With HISS, we obtain for H_i near HfO2/In-terminated InAs(001) (0.8 Å into the amorphous HfO2 from interface 1, the upper cation-terminated (001) face of InAs against HfO2, bonded to 1 O at charge +1, bonded to 1 Hf + 1 In at charge -1, Fermi level at the VBM of InAs, against H2 molecules) (remark: one site in one model; not checked against measurements) a defect formation energy in charge state +1 of -1.31 eV and a defect formation energy in charge state -1 of 1.60 eV.
With rev-vdW-DF2, we obtain for O* on Si-terminated TaSi2(10-12) pre-covered with 5.9 O nm⁻² (slab area 1.53 × 10⁻¹⁴ cm² per cell) (remark: this method missed its lab check on clean surfaces; the surface itself rearranges) a formation energy with H2O(g) and H2(g) as reference states of -1.74 eV and a ΔΔE_ads vs. clean surface (positive = weaker binding) of -0.25 eV.